Computed values

GGA-PBEsol predicts that Cd3HgSeS3 (Ima2, orthorhombic) has a CBM effective mass of 0.05 m₀.

DFT-LDA gives C9H5F3MoO3 (P1, triclinic) (at p = 2 GPa) (remark: doubtful) a CBM effective mass of 8.75 m₀.

r2SCAN meta-GGA predicts that CaHfN2O8 (P-3, trigonal) (in the unit cell of SrHfN2O8) (remark: doubtful) has a CBM effective mass of 3.27 m₀.

r2SCAN+D3(BJ) predicts that C3H5ClN2Se (P2_1/c, monoclinic) (remark: doubtful) has a CBM effective mass of 2.47 m₀.

HSE06+D3 predicts that C7H4Cl2O (P21) (-3% biaxial strain in the (001) plane) has a CBM effective mass of 3.40 m₀.

mBJ gives Tl2PdF3I (Amm2, orthorhombic) (remark: doubtful) a CBM effective mass of 1.39 m₀.

rVV10 predicts that C22H18N4O6S2 (P21/c) (+0.5% uniaxial strain along [100]) (remark: doubtful) has a CBM effective mass of 5.09 m₀.

HSE06 hybrid DFT gives Ga6PAs5 (C2, monoclinic) (+3% strain along [100], no Poisson relaxation) a CBM effective mass of 0.06 m₀.

HSE06 hybrid DFT gives AgInSiSe4 (I-4, tetragonal) a CBM effective mass of 0.20 m₀.

GGA-PBEsol predicts that CdHgZn2Te4 (Pm, monoclinic) (-2.4% equibiaxial strain in (001)) has a CBM effective mass of 0.05 m₀.

r2SCAN meta-GGA gives GeZrF6 (Cmme, orthorhombic) (remark: doubtful) a CBM effective mass of 7.40 m₀.

HSE06 hybrid DFT predicts that Al4SnGeTe2 (I-4) (+2.4% uniaxial strain along [110]) has a CBM effective mass of 0.21 m₀.

GGA-PBEsol gives RbBaRhF6 (F-43m) a CBM effective mass of 1.94 m₀.

rev-vdW-DF2 gives SrPbSCl2 (P2/m, monoclinic) a CBM effective mass of 0.56 m₀.

GGA-PBEsol predicts that α-silver gallium oxide (R-3m, rhombohedral) (ε_[0001] = +1.6%, uniaxial) has a CBM effective mass of 0.31 m₀.

DFT-LDA gives Mg2TaN3 (C2/c) (+0.75% uniaxial strain along [010]) a CBM effective mass of 0.58 m₀.

GGA-PBEsol gives CaAu2SiSe4 (I222, orthorhombic) (remark: doubtful: it relaxed to a cell whose proportions differ from the given one's by over 8%) a CBM effective mass of 0.25 m₀.

GGA-PBEsol gives calcium tetraborate (Cmcm, orthorhombic) (+1.2% equibiaxial strain in (001)) a CBM effective mass of 0.71 m₀.

r2SCAN meta-GGA gives Rb2AgTlF6 (C2/m, monoclinic) (ε_[100] = -1%, uniaxial) a CBM effective mass of 0.54 m₀.

GGA-PBEsol predicts that MgZn5O6 (C222, orthorhombic) (biaxially strained by +1.6% in the (010) plane, cell otherwise fixed) (remark: doubtful: the pseudopotential, basis or grid may have caused an error) has a CBM effective mass of 0.17 m₀.

GGA-PBEsol predicts that Cs3K2AuBi2 (R-3m) (+5.4% shear strain between [0001] and [11-20]) has a CBM effective mass of 0.15 m₀.

PBEsol+D3(BJ) predicts that 3R-Lu2CCl2 (at p = 2 GPa) has a CBM effective mass of 0.41 m₀.

GGA-PBEsol gives In2AlN3 (P3m1, trigonal) (ε_[0001] = +1.5%, uniaxial) (remark: doubtful: the gap is so narrow that the bands may be inverted) a CBM effective mass of 0.06 m₀.

mBEEF predicts that Cs2NaYbI6 (Fm-3m, cubic) (remark: doubtful) has a CBM effective mass of 1.20 m₀.